Simulation summary

rhombohedral TaVC$_2$ in R-3m, No. 166, neutral vacancy on the vanadium sublattice, simulation box of 28 atoms by rVV10 → density of states N(E) averaged over approximately E$_F$ ± 0.4 eV 0.385 states/eV per atom